Within MACE-MPA-0 (machine-learned potential), Al(W)× (site 3 of 4) in AlW4NbN6 in P3m1 (48-atom cell, chemical potentials of the pure elements) is found to have an E_form of -1.46 eV.
Within GGA-PBEsol, Bi substituting for Nb in NbRu2Al in Fm-3m (25% Bi) is found to have a density of states within about 0.4 eV of the Fermi energy of 0.154 states/eV per atom.
In(Mo) (site 2 of 2) in TaMo2VS8 in Pmm2 (1-in-4 replacement) was studied in r²SCAN+rVV10, where its ΔE_sub equals 4.03 eV.
Within r²SCAN+D3(BJ), InPt2Hf2Sb in I-42d is found to have an orientationally averaged effective hole mass (harmonic average) of 0.398 m_e.
Within r²SCAN, As(i)× in Cd2Mg2CsAs3 in Pmmm (periodic cell with 32 atoms) (remark: doubtful) is found to have a net spin magnetic moment per cell of 0.333 Bohr magnetons and a maximum atom-resolved spin moment of 0.065 Bohr magnetons.
Within r²SCAN, the (11-20) surface plane of CuNbSe2 in P6_3mc (d_slab = 7.0 Å) is found to have a specific surface energy of 0.91 J/m^2.
Sc2InLa5O12 in P1 was studied in GGA-PBEsol, where its energy of mixing ΔE_mix (reference states: In3ScO6 and La3ScO6, both in space group R-3) equals 23.16 meV per atom.
Within r²SCAN, Lu(Sc) in ScHCl in R-3m (1-in-8 replacement) (remark: doubtful: it includes the strain energy of another functional's geometry) is found to have a ΔE_sub of 0.03 eV.
Within SCAN+rVV10, Ca2PtPd3Si4 in P-4m2 is found to have a density of states within about 0.4 eV of the Fermi energy of 0.429 states/eV per atom.
Within HSE, I(Br)× in a sheet of ordered BiOBr0.5I0.5 (periodic cell with 24 atoms) (remark: doubtful) is found to have an ionisation energy of 6.99 eV.
The (11-20) surface plane of ZnCd2Se3 in P3m1 (d_slab = 4.2 Å) was studied in PBEsol+D3, where its electron affinity equals 3.80 eV.
Rh2BaB2 in I4/mmm was studied in GGA-PBEsol, where its density of states within about 0.2 eV of the Fermi energy equals 0.255 states/eV per atom.